Simulation summary

Task: estimate the HSE06 result for a nanosheet of HfZr2SeS5.
Answer: ionization potential 6.74 eV

Q: What does rSCAN give for a (11-20)-oriented surface of trigonal ordered Sn0.25Ge0.75 (space group P3m1) (film thickness: 6.2 Å, termination: H)?
A: The ionization potential is 5.20 eV.